We ran r²SCAN with semicore states on an In atom (bonded to 6 O at 2.14 to 2.29 Å) in amorphous InGaZnO4 of low density (5.24 g/cm³) (defect-free, quenched sample 6) (remark: such values missed their lab check, which had only other elements; a learned potential made the glass) and found that its C_Q(¹¹⁵In) is 103 MHz.